DFT results

formula; case; method; remark; Q_Bader of Hf (ground state) [e]; QTAIM charge of Hf in the presence of the core hole, including the hole's charge [e]
HfO2(001) (monoclinic, clean surface); "surface Hf atom (bonded to 4 O, and to 2 F of the adsorbate; 0.8 Å below the adsorbate-free surface's top heavy atom) beside reacted SiF4 (split into F3Si (on Hf and O) and F (on Hf)), surface coverage 0.95 nm⁻²"; r²SCAN on r²SCAN+rVV10 geometries; "the surface is metastable, as it has a lower form; other products may be lower"; 2.60; 2.77